First-principles data

crystal, symmetry, system, theory, remark, result
tetragonal Ti4Pt5Pd, P4/mmm, -, GGA-PBEsol, -, bulk modulus 221 GPa
TaNb3Ru2Si4, Cm, -, GGA-PBEsol, -, density of states within about 0.2 eV of the Fermi level 0.617 states/eV per atom
cubic MnRu, Pm-3m, -, r²SCAN, without LO-TO splitting, highest zone-center phonon 228 cm-1
Zn2Hg2SSe3, P3m1, +0.8% biaxial strain in the (0001) plane, Stillinger-Weber (force field), -, "energy relative to the unstrained cell 1.111 meV/atom; mean in-plane stress, positive in tension 0.919 GPa"
tetragonal CsKCu2C4, P4/mmm, +0.5% biaxial strain in the (001) plane, HSE, -, calculated smallest direct gap 3.117 eV
tetragonal Hf2CN, P4/mmm, -, HSE, -, calculated band gap 0.00 eV
monoclinic Pd7AuAl8, Cm, -, GGA-PBEsol, -, calculated band gap 0.00 eV
hexagonal ZrAgZn, P-62m, -, r²SCAN, -, volume 18.3 Å³/atom
monoclinic In5P2N2Sb, C2, -, MACE-MPA-0 (machine-learned potential), -, elastic Debye temperature 251.2 K
tetragonal Y2CoPt3Si4, P-4m2, -, vdW-DF-C09, -, magnetic moment 0.08 μB/atom
monoclinic C6H4S4, P21/c, at 3 GPa, r2SCAN+rVV10, doubtful, electron effective mass 1.07 m_e
trigonal PdCo2PtIn2, P3m1, -, HLE17, "doubtful: the cells may differ in a second way, such as a distortion that only some of them made, so their differences needn't come from the stated change", magnetic moment 0.59 μB/atom